Calculated properties

a shorted capacitor of wurtzite GaN (0001) between Si-ended NiSi2(111) electrodes, 8 cation planes thick, fluorite-type NiSi2 strained to fit the film, abrupt single-domain model by PBEsol on r²SCAN+rVV10 geometries (remark: not checked against measurements; carriers spilled into the film in r2SCAN+rVV10, so barriers and fields reflect a pinned band edge, not the interface) => out-of-plane electric field in the film (negative if it opposes the polarization) 5.4 MV/cm
Hf2InC MAX phase, structure optimized with r2SCAN by LAK => product ρλ of resistivity and mean free path (constant mean free path, along a) 15.1 ×10⁻¹⁶ Ω m², product ρλ of resistivity and mean free path (constant mean free path, along c) 61.0 ×10⁻¹⁶ Ω m², product ρλ of resistivity and mean free path (constant mean free path, from the conductivity's mean over directions) 20.1 ×10⁻¹⁶ Ω m²
InGaZnO4 (amorphous, low density, 5.53 g/cm³), O atom (bonded to 2 Ga and 1 Zn at 1.82 to 2.01 Å), defect-free, melt-quenched sample 6 by r²SCAN with semicore states (remark: such values missed their lab check; a learned potential made the glass) => quadrupole coupling C_Q of ¹⁷O 4.93 MHz
fluorinated β-Ga2O3(010) with 11.6 F/nm², reaction Ga(py)* + pyridine(g) → Ga(py)2* (py = pyridine) at a top Ga atom (originally bonded to 3 F and 2 O), 1.37 nm² surface cell by rev-vdW-DF2//r²SCAN+rVV10 (remark: not checked against measurements; a state may be metastable; crowded by its periodic images; the surface is metastable, as it has a lower form) => reaction energy of the ligand's uptake -0.16 eV